Computed values

Q: What does HSE06 on r2SCAN geometries give for an O atom (bonded to 2 In and 2 Zn at 1.95 to 2.29 Å) in amorphous InZnO_x (In/Zn = 1/2) (defect-free quenched configuration #6) (remark: such values missed their lab check; a learned potential made the glass)?
A: The ¹⁷O quadrupole coupling C_Q (eQV_zz/h) is -1.87 MHz.

Task: estimate the DFT (PBEsol) result for 4-atom Nb cluster on clean Ge(100), p(2×2) asymmetric-dimer reconstruction (lowest-energy structure found, unreacted with the surface) (remark: the same calculation in r2SCAN+rVV10 missed its lab check; an atom lies within the surface; rests on an intact structure that is metastable against reacting with the surface; the flat form isn't level).
Answer: fragmentation energy, N → 2 + 2 atoms, both fragments adsorbed 2.18 eV

Task: estimate the HSE06 hybrid DFT result for C on O's site next to La on Hf's site in HfZrO4 (space group Pc) (an ordered alloy, in its lowest form at each charge) (remark: the pair may not be bound; its two charges lie on unlike sites or axes; not checked against measurements).
Answer: CTL (-1/-3) referenced to the valence band edge, cell volume changed hydrostatically by -1.5% 3.842 eV, CTL (-1/-3) referenced to the valence band edge, cell volume changed hydrostatically by +1.5% 3.678 eV, ε(-1/-3) − E_VBM at -2% biaxial (001) strain 3.978 eV, ε(-1/-3) − E_VBM at +2% biaxial (001) strain 3.552 eV, Fermi level above E_V at which the stable charge state changes between -1 and -3, at -1% strain under uniaxial stress along [100] 3.740 eV and Fermi level above E_V at which the stable charge state changes between -1 and -3, at +1% strain under uniaxial stress along [100] 3.773 eV

Task: estimate the r2SCAN+rVV10 result for the etch step *GaCl2 + HCl(g) → *GaCl2-Cl + H (on 1 As), where Cl is shared with Ga (HCl splitting its H-Cl bond; once the site has reacted with 2 HCl) on adsorbate-free GaAs(110) (cell area 1.35 nm²).
Answer: product Ga-Cl bond length (new bond) 2.31 Å